Simulation summary

At the binary-encounter-Bethe (BEB) theory on G0W0 levels//ωB97X-D3(BJ) level, gaseous SnCl2(py) (name: dichloro(pyridine)tin) (remark: not checked against measurements) shows an incident electron energy at maximum ionization cross section of 67 eV.
At the ωB97M-V//r²SCAN+rVV10 level, NH2/InAs(110), clean surface (not dissociated, surface concentration 0.64E14 cm-2) (remark: the same calculation in r2SCAN+rVV10 missed its lab check) shows an E_ads (negative for stable adsorption) of -1.46 eV.